When Ca2PdZn3 (R-3m) is calculated with HSEsol+SOC, the D(E) averaged from about 0.2 eV below to about 0.2 eV above E_F is 0.480 states/eV per atom. We ran PBEsol on MgScCu (I4mm) and found that its D(E) averaged from about 0.2 eV below to about 0.2 eV above E_F is 0.749 states/eV per atom, its mean magnitude of the group velocity on the Fermi surface is 4.495 10⁵ m/s, its G_VRH is 38.06 GPa, its Young's modulus E in the Hill approximation is 94.96 GPa, its single-crystal elastic constant C11 is 104.7 GPa and its single-crystal elastic constant C12 is 36.94 GPa. When CuSbS (Pmn21) is calculated with AM05, the D(E) averaged from about 0.2 eV below to about 0.2 eV above E_F is 0.340 states/eV per atom. We ran mBEEF on Cr2Co (Fd-3m) (-1.5% biaxial strain in the (111) plane) (remark: doubtful: the average over energy may be far from the value at the Fermi level itself, and can even change the other way) and found that its D(E) averaged from about 0.2 eV below to about 0.2 eV above E_F is 0.853 states/eV per atom. When PtAlPb (F-43m) is calculated with TPSS, the D(E) averaged from about 0.2 eV below to about 0.2 eV above E_F is 0.320 states/eV per atom and the mean magnitude of the group velocity on the Fermi surface is 10.00 10⁵ m/s. When Nb4GaSi (I422) is calculated with MS2, the D(E) averaged from about 0.2 eV below to about 0.2 eV above E_F is 0.657 states/eV per atom. We ran v2-sregTM on Rh4Co (I4/m) and found that its D(E) averaged from about 0.2 eV below to about 0.2 eV above E_F is 1.308 states/eV per atom, its electron spin polarization in an energy window around E_F is -1.59 % and its largest local magnetic moment (spin contribution) is 1.841 μ_B. When Zr2W3N5 (P-6m2) (on the lattice of Ti2W3N5) is calculated with PBEsol, the D(E) averaged from about 0.2 eV below to about 0.2 eV above E_F is 0.282 states/eV per atom.